DFT results

Sr5Co2N4 (P4/ncc) / r2SCAN / formation energy -0.68 eV/atom
BaTa2O6 (Pmma) / r2SCAN / calculated least direct gap 3.66 eV / calculated band gap with spin-orbit coupling 3.04 eV [lab value: BaTa2O6 (orthorhombic): band gap 4.1 eV; BaTa2O6 (tetragonal, P4/mbm): band gap 3.8 eV]
TiTa(PO4)3 (R3c) / r2SCAN / strongest infrared line 945 cm-1 / strongest infrared line's intensity 5761 km/mol / total infrared intensity 28365 km/mol / highest polar longitudinal frequency 1270 cm-1
Ba2InRuO6 (P-3m1) / r2SCAN and PBEsol+U (remark: has imaginary modes) / electronic permittivity 6.11 / refractive index 2.47 / birefringence 0.068 / reflectance below the gap 0.180 / electronic polarisability 21.7 Å³ per formula unit / highest polar longitudinal frequency 768 cm-1
Mg2AsN3 (Cmc21) / r2SCAN / isochoric specific heat at 298 K 0.621 J/(g K)
Fe2F5·2H2O (C2/c) / r2SCAN+U (remark: without LO-TO splitting) / highest zone-center phonon 3666 cm-1
Ruddlesden–Popper K2NiF4, at T = 300 K / r2SCAN+U / cubic forces at classical thermal displacements percent of harmonic 25 / four phonon percent of heat carrying phonons scattering 17 / tunnelling percent of conductivity 10
NaY(SO4)2 (P21/m), at T = 300 K / r2SCAN / frequency below which heat is carried in 100 nm grains (50%) 66 cm-1 / frequency below which heat is carried in 100 nm grains (90%) 231 cm-1
petedunnite (CaZnSi2O6) (C2/c), at 600 K / r2SCAN / frequency below which heat is carried (50%) 95 cm-1 / frequency below which heat is carried (90%) 497 cm-1
AuCN (P6mm) / r2SCAN+rVV10 / rms displacement along one axis at 298 K (Au) 0.138 Å / rms displacement along one axis at 298 K (C) 0.137 Å / rms displacement along one axis at 298 K (N) 0.146 Å
Mg3SiO4F2 norbergite / r2SCAN / electronic permittivity 2.46 / ionic permittivity 3.84 / refractive index 1.57 / birefringence 0.024 / reflectance below the gap 0.049 / electronic polarisability 8.20 Å³ per formula unit [lab value: refractive index 1.573 (norbergite, at 589 nm)]
TlAlSiO4 (Pnma), electron transport / HSE06+SOC / Seebeck coefficient at 300 K (doping 1e+18 per cm³) -416 μV/K / Seebeck coefficient at 300 K (doping 1e+19 per cm³) -225 μV/K / Seebeck coefficient at 300 K (doping 1e+20 per cm³) -75 μV/K
SrMn2(P2O7)2 (P-1) / r2SCAN+U / rms displacement at 298 K (P, a) 0.071 Å / rms displacement at 298 K (P, b) 0.073 Å / rms displacement at 298 K (P, c) 0.076 Å / rms displacement at 298 K (O, a) 0.099 Å / rms displacement at 298 K (O, b) 0.103 Å / rms displacement at 298 K (O, c) 0.101 Å
La4N2Se2S (C2/m), electron transport / r2SCAN+SOC (remark: The undoped crystal's own electrons and holes change the coefficient by 10 μV/K or more up to 10¹⁸ per cm³ at 900 K, and the second set's often at heavier doping and lower temperature too. Those values hang on the gap, and on giving electrons and holes the same relaxation time. r2SCAN usually makes a gap too narrow. HSE06 gives these bands a gap of 1.62 eV) / highest power factor over relaxation time (300 K) 9.0 ×10¹⁰ W/(m K² s) / highest power factor over relaxation time (600 K) 18 ×10¹⁰ W/(m K² s) / highest power factor over relaxation time (900 K) 24 ×10¹⁰ W/(m K² s)
CdCl2-type CoCl2 (R-3m), at 600 K / r2SCAN+U+rVV10 / lattice thermal conductivity 2.7 W/(m K) / isotopically pure lattice thermal conductivity 2.8 W/(m K) / lattice thermal conductivity in 100 nm grains 2.4 W/(m K) / lattice thermal diffusivity 1.4 mm²/s / isochoric heat capacity 1.95 MJ/(m³ K) / heat capacity weighted anharmonic linewidth percent of frequency 7.0
ZnCo2SbO6 (P1), at T = 300 K / r2SCAN+U / lattice thermal conductivity (a) 6.5 W/(m K) / lattice thermal conductivity (b) 6.8 W/(m K) / lattice thermal conductivity (c) 5.8 W/(m K)